orthorhombic YIr₂GaB in Cmcm, #63 by DFT-r2SCAN → real permittivity ε′ at 633 nm 1.2, optical dielectric constant (imaginary part, 633 nm) 17
Mg8RhAg2 in C2/m by DFT-r2SCAN → real permittivity ε′ at 633 nm -9.5, optical dielectric constant (imaginary part, 633 nm) 18
InHf2Te4 in P2/m by r²SCAN+rVV10 → real permittivity ε′ at 633 nm 4.5, optical dielectric constant (imaginary part, 633 nm) 10
monoclinic Hf₆RuIr₅ in P2/m, #10 by DFT-r2SCAN → real permittivity ε′ at 633 nm 1.6, optical dielectric constant (imaginary part, 633 nm) 21
rhombohedral Ca₃Pt₇Si₂ in R3̄m, #166 by DFT-r2SCAN → real permittivity ε′ at 633 nm -6.4, optical dielectric constant (imaginary part, 633 nm) 13
monoclinic Y₂Ta₂C₃ in C2/m, #12 by DFT-r2SCAN → real permittivity ε′ at 633 nm 6.1, optical dielectric constant (imaginary part, 633 nm) 14
tetragonal YNiSb₂ in P4/nmm, #129 by DFT-r2SCAN → real permittivity ε′ at 633 nm -1.1, optical dielectric constant (imaginary part, 633 nm) 9.5
tetragonal Ir₂ZnGa₂ in P4/mbm, #127 by DFT-r2SCAN → real permittivity ε′ at 633 nm -4.8, optical dielectric constant (imaginary part, 633 nm) 15
La2IrZn3 in Cm by DFT-r2SCAN → real permittivity ε′ at 633 nm -5.3, optical dielectric constant (imaginary part, 633 nm) 18
orthorhombic Ca₃Zn₃Al in Cmcm, #63 by DFT-r2SCAN → real permittivity ε′ at 633 nm -13, optical dielectric constant (imaginary part, 633 nm) 15
monoclinic SrBi₃ in C2/m, #12 by r²SCAN+rVV10 → real permittivity ε′ at 633 nm 4.2, optical dielectric constant (imaginary part, 633 nm) 29
orthorhombic neodymium tritelluride (NdTe₃) in Cmcm, #63 by r²SCAN+rVV10 → real permittivity ε′ at 633 nm -2.2, optical dielectric constant (imaginary part, 633 nm) 2.7